First-principles data

With r2SCAN, we obtain for substitutional P on Ti sites at the (131) twin boundary in C54 TiSi2 (1.37 solute atoms per nm², with a the shortest axis and c the longest) (remark: not checked against measurements) a ΔE_seg, most stable site, referenced to the like site in bulk TiSi2 (negative for binding) of -1.15 eV.